Calculated properties

hydrogen interstitial defect in a-Ga-Zn-O, Ga/Zn = 5/1 (174-atom sample no. 3, Fermi level at the conduction band minimum, against ½H2) was studied in HSE06 (relaxed in HSE06) (remark: a learned potential made the glass; not checked against measurements), where its formation energy at the most stable site in charge state +1 equals -0.35 eV and its formation energy at the most stable site in charge state -1 (hydride only at charge -1) equals 0.08 eV.
interstitial H in amorphous In-Ga-Zn oxide (In:Ga:Zn = 1:2:1) (mean over samples, Fermi level at the conduction band minimum, against ½H2) was studied in DFT-r2SCAN (remark: a learned potential made the glass; not checked against measurements), where its formation energy at the most stable site in charge state +1 equals -1.07 eV and its formation energy at the most stable site in charge state -1 (hydride only at charge -1) equals 0.60 eV.
interstitial H in a non-crystalline In-Ga-Zn mixed oxide (In:Ga:Zn = 4:1:1 by moles of metal) (174-atom sample no. 3, Fermi level at the conduction band minimum, against ½H2) was studied in DD-PBE0 (remark: a learned potential made the glass; not checked against measurements), where its formation energy at the most stable site in charge state +1 equals -0.83 eV, its formation energy at the most stable site in charge state -1 (hydride only at charge -1) equals 0.29 eV and its energy of formation at the most favourable site as a hydroxyl group with two neighbouring trapped electrons (charge -1) equals -0.04 eV.
V_O in amorphous In-Ga-Zn-O (In:Ga:Zn = 2:1:3 at. ratio) (162-atom sample no. 1, Fermi level at the conduction band minimum, against ½O2) was studied in HSE06 (relaxed in HSE06) (remark: a learned potential made the glass; not checked against measurements), where its formation energy at the most stable site in charge state +2 equals 1.00 eV and its formation energy at the most stable site in charge state 0 equals 2.26 eV.
interstitial hydrogen in low-density amorphous InGaZnO4 (5.53 g/cm³) (168-atom sample no. 3, Fermi level at the conduction band minimum, against ½H2) was studied in HISS (remark: a learned potential made the glass; not checked against measurements; includes a lasting rearrangement of the glass), where its energy of formation at the most favourable site as a hydroxyl group with two neighbouring trapped electrons (charge -1) equals -0.18 eV.
hydrogen interstitial defect in a-In-Ga-O, In/Ga = 1/5 (180-atom sample no. 7, Fermi level at the conduction band minimum, against ½H2) was studied in DFT-HSE06 (remark: a learned potential made the glass; not checked against measurements), where its formation energy at the most stable site in charge state +1 equals -0.56 eV and its formation energy at the most stable site in charge state -1 (hydride only at charge -1) equals 0.43 eV.
hydrogen interstitial defect in a-In-Ga-O, In/Ga = 1/1 (180-atom sample no. 1, Fermi level at the conduction band minimum, against ½H2) was studied in HISS (remark: a learned potential made the glass; not checked against measurements), where its formation energy at the most stable site in charge state +1 equals -0.85 eV and its formation energy at the most stable site in charge state -1 (hydride only at charge -1) equals 0.35 eV.
V_O in amorphous In-Ga-Zn-O (In:Ga:Zn = 2:1:1 at. ratio) (171-atom sample no. 4, Fermi level at the conduction band minimum, against ½O2) was studied in DD-PBE0 (remark: a learned potential made the glass; not checked against measurements; corrected for the glass's own relaxation), where its formation energy at the most stable site in charge state +2 equals 2.52 eV.
H interstitial in amorphous In2O3 (180-atom sample no. 1, Fermi level at the conduction band minimum, against ½H2) was studied in HSE06 (relaxed in HSE06) (remark: a learned potential made the glass; not checked against measurements; includes a lasting rearrangement of the glass), where its energy of formation at the most favourable site as a hydroxyl group with two neighbouring trapped electrons (charge -1) equals 0.44 eV.
Within DD-PBE0, interstitial H in a non-crystalline In-Ga-Zn mixed oxide (In:Ga:Zn = 2:2:1 by moles of metal) (168-atom sample no. 1, Fermi level at the conduction band minimum, against ½H2) (remark: a learned potential made the glass; not checked against measurements; includes a lasting rearrangement of the glass) is found to have an energy of formation at the most favourable site as a hydroxyl group with two neighbouring trapped electrons (charge -1) of 0.18 eV.
interstitial H in amorphous Ga-Zn oxide (Ga:Zn = 2:1) (168-atom sample no. 2, Fermi level at the conduction band minimum, against ½H2) was studied in DD-PBE0 (remark: a learned potential made the glass; not checked against measurements; includes a lasting rearrangement of the glass), where its energy of formation at the most favourable site as a hydroxyl group with two neighbouring trapped electrons (charge -1) equals -1.11 eV.
hydrogen interstitial defect in a-In-Zn-O, In/Zn = 5/1 (174-atom sample no. 4, Fermi level at the conduction band minimum, against ½H2) was studied in HSE06 (relaxed in HSE06) (remark: a learned potential made the glass; not checked against measurements; the trap may ionise in a larger cell; includes a lasting rearrangement of the glass), where its energy of formation at the most favourable site as a hydroxyl group with two neighbouring trapped electrons (charge -1) equals -0.29 eV.
Within DFT-HSE06, an O vacancy in amorphous In-Ga-Zn oxide (In:Ga:Zn = 3:1:2) (168-atom sample no. 2, Fermi level at the conduction band minimum, against ½O2) (remark: a learned potential made the glass; not checked against measurements) is found to have a formation energy at the most stable site in charge state +2 of 1.57 eV and a formation energy at the most stable site in charge state 0 of 2.22 eV.
interstitial H in a non-crystalline In-Ga-Zn mixed oxide (In:Ga:Zn = 10:1:1 by moles of metal) (177-atom sample no. 1, Fermi level at the conduction band minimum, against ½H2) was studied in DD-PBE0 (remark: a learned potential made the glass; not checked against measurements), where its formation energy at the most stable site in charge state +1 equals -1.58 eV and its formation energy at the most stable site in charge state -1 (hydride only at charge -1) equals 0.61 eV.
Within HISS, hydrogen interstitial defect in a-In-Zn-O, In/Zn = 2/1 (mean over samples, Fermi level at the conduction band minimum, against ½H2) (remark: a learned potential made the glass; not checked against measurements) is found to have a formation energy at the most stable site in charge state +1 of -1.32 eV and a formation energy at the most stable site in charge state -1 (hydride only at charge -1) of 0.50 eV.
Within DD-PBE0, hydrogen interstitial defect in a-Ga-Zn-O, Ga/Zn = 1/2 (156-atom sample no. 1, Fermi level at the conduction band minimum, against ½H2) (remark: a learned potential made the glass; not checked against measurements) is found to have a formation energy at the most stable site in charge state +1 of 0.10 eV, a formation energy at the most stable site in charge state -1 (hydride only at charge -1) of -0.42 eV and an energy of formation at the most favourable site as a hydroxyl group with two neighbouring trapped electrons (charge -1) of -0.35 eV.
V_O in amorphous In-Ga-Zn-O (In:Ga:Zn = 1:1:4 at. ratio) (156-atom sample no. 1, Fermi level at the conduction band minimum, against ½O2) was studied in DD-PBE0 (remark: a learned potential made the glass; not checked against measurements), where its formation energy at the most stable site in charge state +2 equals 3.00 eV and its formation energy at the most stable site in charge state 0 equals 2.35 eV.
interstitial H in amorphous In-Zn oxide (In:Zn = 1:2) (156-atom sample no. 6, Fermi level at the conduction band minimum, against ½H2) was studied in DFT-HSE06 (remark: a learned potential made the glass; not checked against measurements), where its formation energy at the most stable site in charge state +1 equals -1.18 eV and its formation energy at the most stable site in charge state -1 (hydride only at charge -1) equals 0.72 eV.
V_O in amorphous In-Ga-Zn-O (In:Ga:Zn = 1:4:1 at. ratio) (174-atom sample no. 3, Fermi level at the conduction band minimum, against ½O2) was studied in HISS (remark: a learned potential made the glass; not checked against measurements), where its formation energy at the most stable site in charge state +2 equals 3.94 eV and its formation energy at the most stable site in charge state 0 equals 3.06 eV.
hydrogen interstitial defect in a-In-Zn-O, In/Zn = 1/5 (150-atom sample no. 5, Fermi level at the conduction band minimum, against ½H2) was studied in HSE06 (relaxed in HSE06) (remark: a learned potential made the glass; not checked against measurements; includes a lasting rearrangement of the glass), where its energy of formation at the most favourable site as a hydroxyl group with two neighbouring trapped electrons (charge -1) equals 0.45 eV.
Within DFT-HSE06, V_O in amorphous In-Ga-Zn-O (In:Ga:Zn = 2:3:1 at. ratio) (174-atom sample no. 2, Fermi level at the conduction band minimum, against ½O2) (remark: a learned potential made the glass; not checked against measurements) is found to have a formation energy at the most stable site in charge state +2 of 1.78 eV and a formation energy at the most stable site in charge state 0 of 2.26 eV.
Within DFT-r2SCAN, interstitial H in a non-crystalline In-Ga-Zn mixed oxide (In:Ga:Zn = 3:2:1 by moles of metal) (174-atom sample no. 3, Fermi level at the conduction band minimum, against ½H2) (remark: a learned potential made the glass; not checked against measurements) is found to have a formation energy at the most stable site in charge state +1 of -1.33 eV and a formation energy at the most stable site in charge state -1 (hydride only at charge -1) of 1.21 eV.
H interstitial in amorphous Ga2O3 (180-atom sample no. 5, Fermi level at the conduction band minimum, against ½H2) was studied in HSE06 (relaxed in HSE06) (remark: a learned potential made the glass; not checked against measurements), where its formation energy at the most stable site in charge state +1 equals -0.18 eV and its formation energy at the most stable site in charge state -1 (hydride only at charge -1) equals -0.05 eV.
O-vacancy defect in an a-Ga-Zn-O film composition of Ga:Zn = 1:5 (atomic) (150-atom sample no. 4, Fermi level at the conduction band minimum, against ½O2) was studied in HISS (remark: a learned potential made the glass; not checked against measurements), where its formation energy at the most stable site in charge state +2 equals 4.05 eV and its formation energy at the most stable site in charge state 0 equals 3.22 eV.